Simulation summary

With r2SCAN+rVV10, we obtain for the reaction Cl* + H* → HCl(g) (recombinative desorption) at two bonded surface atoms (Ga-Cl and Sb-H) on otherwise uncovered (110) surface of GaSb (1.58 nm² cell) a transition-state interatomic distance of the Cl–H bond made in the reaction of 1.66 angstrom, a transition-state interatomic distance of the Sb–H bond broken in the reaction of 2.00 angstrom, a transition-state interatomic distance of the Ga–Cl bond broken in the reaction of 2.43 angstrom and a lower bound on the imaginary frequency of the transition state of 651 1/cm.